Computed values

formula  space group  system  method  remark  result
2H-AgAlO2  -  Pt on the Ag site, 1 in 8  WC  doubtful  net spin magnetisation per cell 0.244 Bohr magnetons; largest on-site spin moment 0.092 Bohr magnetons
Bi2Se3O10  C2/c  Sb substituting for Bi, 1 in 4  WC  -  computed max. energy gap near E_F 3.488 eV; computed occupied-unoccupied gap 3.488 eV
tetragonal Hf2Ta3Nb2C7  I4mm  -  HSE06 hybrid DFT  -  electronic density of states near the Fermi level (within about 0.4 eV) 0.243 states/eV per atom
Sr3CaPd2Ni2As8  Cm  -  MACE-MPA-0 (machine-learned potential)  -  VRH shear modulus G 25.17 GPa; VRH-averaged elastic modulus E 67.25 GPa; frequency of the highest optical mode at Γ in the computed cell 204.9 1/cm; enthalpy of mixing ΔH_mix from the Amm2 end members Sr2PdNiAs4 and Ca2PdNiAs4 3.915 meV/atom; Voigt-Reuss-Hill Poisson ratio ν_VRH 0.336; polycrystalline P-wave velocity 4.094 km/s